Computed values

We ran rev-vdW-DF2 on the Mo(N(CH₃)₂)4* → Mo(N(CH₃)₂)3* + N(CH₃)₂* step on Al-covered Mo(321) (5.4 Al atoms per nm²) (cell cross-section 1.67 nm^2) and found that its Mo-N bond length in the transition state (breaking bond) is 3.10 angstrom, its rigid-slab imaginary frequency at the first-order saddle point, given as a positive number is 30 1/cm, its q_Bader(ads) at the TS is -1.57 e and its change in forward activation energy on including zero-point energy is 0.00 eV.